Within RPBE on r2SCAN geometries, Na_Ta substitutional defect in amorphous Ru37Ta37N26 (mean of the per-site values) (remark: not checked against measurements; a learned potential made the glass; only 1 site gave a value; sites were chosen for an easy hop of the host's atom) is found to have a defect-pair binding energy with a neighbouring V_Ta (positive: attractive, negative: repulsive) of -0.30 eV and an activation energy of the vacancy hop relative to that of Ta itself (difference in barriers minus vacancy binding) of -0.94 eV.
Within RPBE on r2SCAN geometries, Nb_Ta substitutional defect in amorphous Ta75Si25 (mean of the per-site values) (remark: not checked against measurements; a learned potential made the glass; sites were chosen for an easy hop of the host's atom) is found to have a defect-pair binding energy with a neighbouring V_Ta (positive: attractive, negative: repulsive) of 0.04 eV, a ΔE‡ for the hop into a neighboring Ta vacancy of 0.50 eV and an activation energy of the vacancy hop relative to that of Ta itself (difference in barriers minus vacancy binding) of -0.12 eV.
Bi_Ta substitutional defect in amorphous Ta4N5 (mean of the per-site values) was studied in DFT-r2SCAN (remark: not checked against measurements; a learned potential made the glass; some hops differ from the host atom's; only 2 sites gave a value; sites were chosen for an easy hop of the host's atom), where its defect-pair binding energy with a neighbouring V_Ta (positive: attractive, negative: repulsive) equals -0.07 eV and its activation energy of the vacancy hop relative to that of Ta itself (difference in barriers minus vacancy binding) equals 0.02 eV.
Within PBEsol on r2SCAN geometries, Na on Ta's site in amorphous Ta50Si20N30 (mean over sites) (remark: not checked against measurements; a learned potential made the glass; only 2 sites gave a value; sites were chosen for an easy hop of the host's atom) is found to have a defect-pair binding energy with a neighbouring V_Ta (positive: attractive, negative: repulsive) of 0.32 eV.
Ge_Ta substitutional defect in amorphous Ta50Si20N30 (mean of the per-site values) was studied in PBEsol on r2SCAN geometries (remark: not checked against measurements; a learned potential made the glass; some hops differ from the host atom's; sites were chosen for an easy hop of the host's atom), where its defect-pair binding energy with a neighbouring V_Ta (positive: attractive, negative: repulsive) equals 0.39 eV.
Within PBEsol on r2SCAN geometries, Ir on Ta's site in amorphous TaN (mean over sites) (remark: not checked against measurements; a learned potential made the glass; only 1 site gave a value; sites were chosen for an easy hop of the host's atom) is found to have a defect-pair binding energy with a neighbouring V_Ta (positive: attractive, negative: repulsive) of -0.34 eV and an activation energy of the vacancy hop relative to that of Ta itself (difference in barriers minus vacancy binding) of -0.76 eV.
Ti_Ta substitutional defect in amorphous Ta50N32O18 (mean of the per-site values) was studied in PBEsol on r2SCAN geometries (remark: not checked against measurements; a learned potential made the glass; sites were chosen for an easy hop of the host's atom), where its defect-pair binding energy with a neighbouring V_Ta (positive: attractive, negative: repulsive) equals -0.03 eV and its activation energy of the vacancy hop relative to that of Ta itself (difference in barriers minus vacancy binding) equals -0.28 eV.
Pt_Ta substitutional defect in amorphous Ta50C25N25 (mean of the per-site values) was studied in DFT-r2SCAN (remark: not checked against measurements; a learned potential made the glass; some hops differ from the host atom's; sites were chosen for an easy hop of the host's atom), where its defect-pair binding energy with a neighbouring V_Ta (positive: attractive, negative: repulsive) equals -0.43 eV.